DFT results

Q: What does MACE-MPA-0 (machine-learned potential) give for the (010) surface of Sc2S2Te (Immm) (10.1 Å film)?
A: The surface energy is 0.29 J/m².